First-principles data

surface step Al(CH3)3Cl* + Ti(CH3)Cl2* → Ti(CH3)2Cl2* + Al(CH3)2Cl* on the aluminum-terminated (110) face of Al3Ti | r2SCAN+rVV10//rev-vdW-DF2 (remark: the same calculation in rev-vdW-DF2 missed its lab check; may include the slab's own magnetism; the saddle is only one stage's, and another may be higher; DFT didn't follow the whole path) | activation barrier from the separately adsorbed reactants: 0.30 eV
a single Rh adatom at an A step (with a square microfacet), with W in every second site of its edge, of Rh(111) | transition-state theory on PBEsol (remark: the same calculation in r2SCAN+rVV10 missed its lab check on barriers; the added element's arrangement is assumed) | rate per path of hopping on the terrace (25 °C): 5.9e+07 s⁻¹ | rate per path of hopping on the terrace (100 °C): 5e+08 s⁻¹ | rate per path of hopping on the terrace (250 °C): 5.6e+09 s⁻¹ | rate per path of hopping on the terrace (400 °C): 2.1e+10 s⁻¹
pristine (0001) facet of Co, ordered monolayer of the thiol C2H6S (R-SH → RS* + ½ H2, R = ethyl), coverage 3.81 molecules nm⁻², 1 per surface cell | optB88-vdW on rev-vdW-DF2 geometries (remark: not checked against measurements; noisy by about 0.05 eV) | work function of the uncoated surface: 5.23 eV
amorphous InGaZnO4 of low density (4.75 g/cm³), Zn atom (bonded to 4 O at 1.91 to 2.11 Å), defect-free, quenched sample 2 | r²SCAN (remark: such values missed their lab check; a learned potential made the glass) | quadrupole coupling C_Q of ⁶⁷Zn: 35.0 MHz | field-gradient asymmetry η: 0.72
substitutional Si at a site 2.1 Å below the Cu(111) surface | r2SCAN+rVV10 on rescaled rev-vdW-DF2 geometries (remark: the same calculation in rev-vdW-DF2 missed its lab check on pure metals) | substitution energy (Si taken from solid Si, Cu returned to solid Cu): -0.24 eV | segregation energy (from the like site 4.1 Å deep, negative if this site is favored): 0.08 eV
hcp Ru (10-12)[1-210] symmetric tilt grain boundary containing P, Γ = 1/0.69 atoms/nm² | RPBE (remark: the same calculation in r2SCAN missed its lab check) | segregation energy from a substitutional site in bulk Ru (negative if bound) (most stable site): -1.41 eV
clean (110) surface of molybdenum, reaction Mo(NMe2)4 → C8H23MoN4* + H* (by C-H scission; Mo(NMe2)4 = tetrakis(dimethylamido)molybdenum) at a full inhibitor layer of aniline (bound by aniline → C6H6N* + ½ H2; 2.6 per nm²), less one molecule per cell,, at a gas pressure of 10 Pa, in a 1.54 nm² simulation cell | transition-state theory on rev-vdW-DF2//r2SCAN+rVV10 (remark: not checked against measurements; its electronic state is in doubt; with estimated vibrations) | log10 of the rate constant of the reaction from the adsorbed state in s⁻¹ (250 °C): 4.9
dried amorphous SiO2 surface with strained, exposed Si and a free OH density of 1.4 nm⁻², Al atom (in C4H10Al; bonded to 2 C, and to O of the surface) of reacted AlEt3 (split into C4H10Al (on O) and C2H5 (on Si)), surface coverage 0.69 nm⁻² | r2SCAN+rVV10 (remark: one small patch, and a learned potential made the glass; the surface is metastable, as it has a lower form; other products may be lower) | shortest bond length Al-C: 1.95 Å | longest bond length Al-C: 1.96 Å | bond length Al-O (to the surface): 1.71 Å | height above the adsorbate-free surface's top heavy atom: 0.6 Å
a free-standing (001) film of 4 cation layers cut from polar orthorhombic (Pca21) Hf0.5Zr0.5O2, polar axis c, Hf and Zr in alternate planes, with 2 × (O replaced by 2 F) on each face per 26 Å² cell, faces named by its polarization as cut | r2SCAN+rVV10 (remark: not checked against measurements; the film left that phase as it relaxed, and what it became depends on the search) | spacing between cation layers 1 and 2 (counted from the polarization's positive face): 2.815 Å | spacing between cation layers 2 and 3 (counted from the polarization's positive face): 2.333 Å | spacing between cation layers 3 and 4 (counted from the polarization's positive face): 2.815 Å
threefold-coordinated C atom (Si_3≡C•) near the interface of SiO2 on polar 4H-SiC faces, 0.8 Å into the 4H-SiC from interface 2, the C face, (000-1), of 4H-SiC against SiO2, total charge 0, reaction: C• + H2O → C-OH + H | HISS + transition-state theory with a kT/h prefactor (remark: one path at one site in one model; not checked against measurements) | log10 of the zero-point-corrected forward rate per second (at 125 °C): -18.0 | log10 of the zero-point-corrected forward rate per second (at 400 °C): -5.2 | log10 of the zero-point-corrected reverse rate per second (at 125 °C): -0.6 | log10 of the zero-point-corrected reverse rate per second (at 400 °C): 5.2
dissociative electron capture by gaseous MoF2Cl to give MoF2 + Cl⁻ | B2GP-PLYP-D3(BJ)//ωB97X-D3(BJ) (remark: not checked against measurements) | thermochemical threshold energy at 0 K: 0.65 eV
reactant complex of the gas-phase abstraction Pt(acac)2 + OH → Pt(CH3C(O)CHC(CH2)O)(acac) + H2O, doublet; acac: acetylacetonate | ωB97X-D3(BJ) | C-H distance (bond that the reaction breaks): 1.10 Å | C-H Mayer bond order (bond that the reaction breaks): 0.95 | O-H distance (bond that the reaction forms): 3.37 Å | O-H Mayer bond order (bond that the reaction forms): 0.00
gas-phase dissociation ZnMe(Me-amd) → ZnMe + Me-amd, Me-amd: N,N'-dimethylacetamidinato | ωB97M-V//ωB97X-D3(BJ) (remark: not checked against measurements) | bond dissociation energy at 0 K: 3.66 eV
rutile TiO2/ZrO2 (110) superlattice, space group Pm, stress-free 3/1 cation-layer sequence, a ≤ b along the ideal rutile cell axes | PBEsol on r2SCAN+rVV10 geometries (remark: not checked against measurements; the rutile cell can't hold a distortion that may lower it; functionals give different space groups) | mean Born effective charge of Ti along a: 5.40 e | mean Born effective charge of Ti along b: 5.40 e | mean Born effective charge of Ti along c: 7.11 e | mean Born effective charge of Zr along a: 6.20 e | mean Born effective charge of Zr along b: 6.20 e | mean Born effective charge of Zr along c: 6.38 e
the gas-phase dissociative electron attachment e⁻ + TeO2(OH)2 → TeO2(OH)⁻ + OH | B2GP-PLYP-D3(BJ)//ωB97X-D3(BJ) (remark: not checked against measurements) | thermochemical threshold energy at 0 K: -1.30 eV
gaseous GeF2(NH2), name: amidodifluorogermanium | ωB97X-D3(BJ) | Ge-F distance (center to ligand): 1.740 Å | Ge-N distance: 1.831 Å | F-Ge-F angle: 106 degrees | F-Ge-N angle: 105 degrees